PBEsol predicts that a Mn substitutional on Al in copper dialuminide (I4/mcm) has a local magnetic moment of the Mn defect atom, positive when parallel to the cell's total moment of 3.29 Bohr magnetons.

PBEsol gives Mn on Si's site in CoSi (P213) a local magnetic moment of the Mn defect atom, positive when parallel to the cell's total moment of 3.00 Bohr magnetons.